Computed values

isolated Co adatom on Cu(110) under 1.5% biaxial compressive strain by r²SCAN+rVV10 (remark: this method missed its lab check on metal adatoms) => Ead, free-atom reference (negative for exothermic adsorption) -3.744 eV